Calculated properties

water-solvated Zn(OH)(H2O)2-SH, initial state, bond at the dash not yet attacked | B3LYP-D4/C-PCM | Zn-S distance (bond to the leaving group) 2.273 Å